compound & space group & case & theory & remark & result \\
\hline
hydroxylated m-HfO$_2$(-111) with 2.3 terminal and 2.3 bridging OH per nm² & - & reaction O-TaCl4* + H2O → O-TaCl3(OH)* + HCl (co-reactant's ligand exchange; following O-H* + TaCl5 → O-TaCl4* + HCl; the grafted Ta is bonded to two O of the surface), 1.31 nm² cell & HSE06-D3(BJ)//r2SCAN+rVV10 & not checked against measurements; the reference surface relaxed to a lower form; the surface rearranged as it relaxed & E(separated products) − E(separated reactants) 0.19 eV; reaction energy at the best site found, after byproduct desorption and relative to the separated reactants -0.22 eV \\
4H-SiC & P63mc & Al on Si's site next to a vacancy of Si, on the hexagonal site of Si and the quasi-cubic site of Si, net spin 3 μB at charge -2 and 2 μB at charge -3 & DD-r2SCAN & the spin is unsure; the pair isn't bound at some charges & offset ΔQ of the potential energy curve minima for charge states -2 and -3 0.79 amu^½ Å; maximum ionic displacement between the -2 and -3 charge states 0.06 angstrom \\